With r2SCAN meta-GGA, we obtain for SrTiB2O6 (R-3) a ΔEf of -3.05 eV atom⁻¹.
With the Boltzmann equation for a metal (on r2SCAN's electron-phonon coupling, with PBEsol's spin-orbit correction), we obtain for IrY3O (Cmcm) a r2SCAN electron mean free path at 300 K, including any spin-orbit correction of 4.0 nm, a r2SCAN electron-phonon resistivity at 300 K, SOC-corrected where applicable of 94.05 micro-ohm cm, a 300 K resistivity of 8-nm-wide square nanowires from r2SCAN, corrected for spin-orbit interaction where applicable of 79.0 micro-ohm cm, a Drude transport lifetime τtr at T = 300 K of 11.8 fs, a ratio of worst-direction to best-direction resistivity in r2SCAN, after any SOC correction of 4.41 and a ρph(300 K) along the best-conducting direction (r2SCAN, SOC-corrected where applicable) of 63.47 micro-ohm cm.
With HSE06 hybrid DFT, we obtain for CuGa3P2Se2 (P-4m2) a computed minimum direct band gap of 1.62 eV and a computed band gap with SOC of 1.57 eV.
Calculations on Zn2Sn2Sb3P (C2) with Boltzmann equation in r2SCAN+rVV10 yield a coherence fraction κC/(κP + κC) at 300 K from r2SCAN BTE calculations of 1.00 %, a lattice thermal conductivity anisotropy κ_max/κ_min at 300 K (dispersion-corrected r2SCAN) of 1.07, a lowest directional κL at 300 K (r2SCAN+vdW) of 10.22 W m⁻¹ K⁻¹, an average frequency-normalised phonon broadening at 300 K from r2SCAN including dispersion interactions of 0.8 % and an average κL at 300 K (BTE, r2SCAN) of 10.56 W m⁻¹ K⁻¹.
Calculations on XeF2N2O4 (P-1) with rev-vdW-DF2 yield a total magnetic moment per atom of 0.00 Bohr magnetons per atom.
With r2SCAN meta-GGA, we obtain for ordered PtIn0.5Ga0.5 (P21/m) a ratio of the second-largest to the largest principal plasma energy of 0.92, an α_sol (flat surface) of 38 %, a visible light transmittance of a film 10 nm thick of 30 %, a plasmonic figure of merit −ε′/ε″ at 633 nm of 0.18, an optical reflectivity at a wavelength of 633 nm of 54 % and a reflectance difference between polarizations at 633 nm of 33 points.
Calculations on cinnabar (mercury sulfide) with r2SCAN+rVV10 yield a shear modulus μ of 15 GPa and an elastic modulus (E) of 37 GPa.
Calculations on Ag2GeS3 (Cmc21) with strained cells' stresses (r2SCAN+rVV10) yield a longitudinal modulus M passed to AMSET of 75 GPa.
Calculations on ordered CdSe0.875S0.125 (F-43m) (temperature: 300, carriers: electrons, doping: 19) with AMSET in r2SCAN with spin-orbit coupling yield an n-type carrier mobility at 300 K computed with AMSET of 472 cm²/(V s), a thermoelectric power from AMSET for 10¹⁹ electrons/cm³ at 300 K of -78 uV/K and an AMSET-calculated power factor (PF) at 300 K, maximised over electron concentration of 5.1 μW/(cm K²).
Calculations on perovskite lanthanum titanium trioxide (Pnma) with r2SCAN+rVV10 yield a bulk elastic modulus of 173 GPa.
With HSE06 hybrid DFT, we obtain for MoHoSr2O6 (P21/c) (remark: 4f levels left out) a computed band gap of 1.29 eV.
Calculations on CuTi4O2 (C2/m) with r2SCAN meta-GGA yield a cell volume per atom of 12.3 Å³ per atom.